Task: estimate the EV93 result for a free-standing 2D crystal of monoclinic vanadium tin selenide (VSnSe4) [No. 12] (2 layers thick).
Answer: electronic density of states near the Fermi level (within about 0.2 eV) 0.388 states/eV per atom, spin polarization ratio near the Fermi energy 77.78 % and highest spin moment of any atom 1.285 μ_B

Q: What does PBEsol give for rhombohedral intermetallic Ca3La2 [No. 166]?
A: The electronic density of states near the Fermi level (within about 0.2 eV) is 1.378 states/eV per atom, the modulus of rigidity (Hill average) is 10.29 GPa, the VRH Young's modulus is 26.62 GPa, the C11 is 40.82 GPa, the C12 is 17.37 GPa and the C13 is 7.81 GPa.

Q: What does r²SCAN+rVV10 give for tetragonal intermetallic MgTi2Ga2 [No. 127]?
A: The electronic density of states near the Fermi level (within about 0.2 eV) is 0.582 states/eV per atom.

Q: What does HSE06 give for trigonal intermetallic MgAu2ZnAl [No. 156]?
A: The electronic density of states near the Fermi level (within about 0.2 eV) is 0.212 states/eV per atom.